First-principles data

At the r2SCAN meta-GGA level, yttrium diffusion via vacancies in VN (vanadium nitride) in P-6m2, no. 187 (on the V sublattice, in a pair with one V vacancy) (remark: not checked against measurements; a structure wasn't relaxed in its final electronic state) shows an Eb(solute–vacancy), with Eb > 0 for attraction of 1.33 eV.
At the PBEsol ΔSCF on r2SCAN+rVV10 geometries level, a surface Cu atom (bonded to 9 Cu, and to Sn of the adsorbate; level with the adsorbate-free surface's top heavy atom; one of 3 alike) beside reacted Sn(NMe2)4 (split into C6H18N3Sn (on Cu) and C2H6N (on Cu)) on adsorbate-free Cu (111) facet (areal coverage of 0.67 per square nanometer) (remark: its lab check passed, but had no case like this; other products may be lower) shows a Cu 2p3/2 binding energy (referenced to the Fermi level, calibrated to one measured line) of 932.84 eV and a Cu 2p3/2 core-level shift with respect to the substrate line of 0.03 eV.